Compound	Symmetry	Functional	Result
Cr4Ru	I4/m, no. 87	MACE-MPA-0 (machine-learned potential)	elastic constant C44 106.2 GPa; Poisson's ratio (Hill average) 0.285; longitudinal speed of sound in a polycrystal 6.418 km/s; transverse speed of sound in a polycrystal 3.518 km/s; elastic Debye temperature 507.6 K
Sr3Pt	P6322, no. 182	DFT-PBEsol	elastic constant C44 13.59 GPa; Poisson's ratio (Hill average) 0.263; longitudinal speed of sound in a polycrystal 2.860 km/s; transverse speed of sound in a polycrystal 1.623 km/s; elastic Debye temperature 156.6 K
HfTiNiSi2	I-4m2	PET-OMat-S+D3(BJ) (machine-learned potential)	elastic constant C44 43.06 GPa; Poisson's ratio (Hill average) 0.373; longitudinal speed of sound in a polycrystal 5.369 km/s; transverse speed of sound in a polycrystal 2.418 km/s; elastic Debye temperature 331.0 K
CoAg2Cu	R3m, no. 160	EAM (force field)	elastic constant C44 36.07 GPa; Poisson's ratio (Hill average) 0.355; longitudinal speed of sound in a polycrystal 4.320 km/s; transverse speed of sound in a polycrystal 2.046 km/s; elastic Debye temperature 280.6 K
Cs2MoOF5	I4mm, no. 107	SevenNet-l3i5+D3(BJ) (machine-learned potential)	elastic constant C44 4.60 GPa; Poisson's ratio (Hill average) 0.347; longitudinal speed of sound in a polycrystal 2.215 km/s; transverse speed of sound in a polycrystal 1.071 km/s; elastic Debye temperature 128.6 K
WRuGe2	Fm-3m, no. 225	DFT-PBEsol	elastic constant C44 32.13 GPa; Poisson's ratio (Hill average) 0.402; longitudinal speed of sound in a polycrystal 4.790 km/s; transverse speed of sound in a polycrystal 1.939 km/s; elastic Debye temperature 269.6 K
MgLa2Zn	Fm-3m	DFT-PBEsol	elastic constant C44 39.04 GPa; Poisson's ratio (Hill average) 0.272; longitudinal speed of sound in a polycrystal 3.638 km/s; transverse speed of sound in a polycrystal 2.036 km/s; elastic Debye temperature 224.3 K
Ba3Sc4O9	R-3m	SevenNet-l3i5 (machine-learned potential)	elastic constant C44 38.35 GPa; Poisson's ratio (Hill average) 0.283
Hf3Zr2TaN6	P3m1	MACE-MPA-0 (machine-learned potential)	elastic constant C44 129.8 GPa; Poisson's ratio (Hill average) 0.261
Sc3Ir2Zn	P4/mmm, no. 123	PET-OMAD-S (machine-learned potential)	elastic constant C44 82.36 GPa; Poisson's ratio (Hill average) 0.297; longitudinal speed of sound in a polycrystal 4.571 km/s; transverse speed of sound in a polycrystal 2.457 km/s; elastic Debye temperature 319.0 K
Hf6CO2	P-31m, no. 162	SevenNet-0 (machine-learned potential)	elastic constant C44 41.86 GPa; Poisson's ratio (Hill average) 0.387; longitudinal speed of sound in a polycrystal 4.141 km/s; transverse speed of sound in a polycrystal 1.780 km/s; elastic Debye temperature 239.4 K
Ba3Sr3Sn2O2	R-3m, no. 166	DFT-r2SCAN	elastic constant C44 32.15 GPa; Poisson's ratio (Hill average) 0.200; longitudinal speed of sound in a polycrystal 4.114 km/s; transverse speed of sound in a polycrystal 2.519 km/s; elastic Debye temperature 266.5 K
In3Cu2Co2Sb3	P3m1, no. 156	MACE-MPA-0 (machine-learned potential)	elastic constant C44 32.78 GPa; Poisson's ratio (Hill average) 0.340; longitudinal speed of sound in a polycrystal 3.623 km/s; transverse speed of sound in a polycrystal 1.785 km/s; elastic Debye temperature 220.1 K
MnCo3Al2	P4/mmm, no. 123	PET-OMat-S (machine-learned potential)	elastic constant C44 134.1 GPa; Poisson's ratio (Hill average) 0.265; longitudinal speed of sound in a polycrystal 6.737 km/s; transverse speed of sound in a polycrystal 3.811 km/s; elastic Debye temperature 557.4 K
IrRh2In4	R-3m, no. 166	MACE-MPA-0 (machine-learned potential)	elastic constant C44 42.77 GPa; Poisson's ratio (Hill average) 0.309; longitudinal speed of sound in a polycrystal 4.093 km/s; transverse speed of sound in a polycrystal 2.152 km/s; elastic Debye temperature 269.0 K
SnCoGe	F-43m, no. 216	DFT-PBEsol	elastic constant C44 28.57 GPa; Poisson's ratio (Hill average) 0.368; longitudinal speed of sound in a polycrystal 4.516 km/s; transverse speed of sound in a polycrystal 2.063 km/s; elastic Debye temperature 269.9 K
Sc8ZrN6	R-3, no. 148	SevenNet-l3i5 (machine-learned potential)	elastic constant C44 36.90 GPa; Poisson's ratio (Hill average) 0.322
TiNb2N3	P-6m2, no. 187	SevenNet-0 (machine-learned potential)	elastic constant C44 114.6 GPa; Poisson's ratio (Hill average) 0.314; longitudinal speed of sound in a polycrystal 8.519 km/s; transverse speed of sound in a polycrystal 4.438 km/s; elastic Debye temperature 669.5 K
Ru5Ni	R32	PET-OMat-S (machine-learned potential)	elastic constant C44 119.2 GPa; Poisson's ratio (Hill average) 0.287; longitudinal speed of sound in a polycrystal 6.307 km/s; transverse speed of sound in a polycrystal 3.449 km/s; elastic Debye temperature 483.0 K
Pt7Cu5	P4mm, no. 99	EAM (force field)	elastic constant C44 86.06 GPa; Poisson's ratio (Hill average) 0.368
Ag3Zn3Al	P63/m, no. 176	PET-OMat-S (machine-learned potential)	elastic constant C44 29.12 GPa; Poisson's ratio (Hill average) 0.385; longitudinal speed of sound in a polycrystal 3.734 km/s; transverse speed of sound in a polycrystal 1.615 km/s; elastic Debye temperature 215.2 K
BaGeAs2	I-42d, no. 122	PET-MAD-S 1.6 (machine-learned potential)	elastic constant C44 18.89 GPa; Poisson's ratio (Hill average) 0.304; longitudinal speed of sound in a polycrystal 3.663 km/s; transverse speed of sound in a polycrystal 1.942 km/s; elastic Debye temperature 211.5 K
Al8As3PSb4	R-3m, no. 166	PET-MAD-S 1.6 (machine-learned potential)	elastic constant C44 45.44 GPa; highest zone-centre vibration of the computed cell 301.9 cm⁻¹; energy of mixing from Al2AsSb and Al2PSb in the R-3m structure 3.897 meV/atom; Poisson's ratio (Hill average) 0.300; longitudinal speed of sound in a polycrystal 5.017 km/s; transverse speed of sound in a polycrystal 2.682 km/s
Fe7InN2	Fm-3m, no. 225	DFT-r2SCAN	elastic constant C44 70.14 GPa; largest spin moment on one atom 3.177 μB; Poisson's ratio (Hill average) 0.317; longitudinal speed of sound in a polycrystal 6.192 km/s; transverse speed of sound in a polycrystal 3.206 km/s; elastic Debye temperature 474.8 K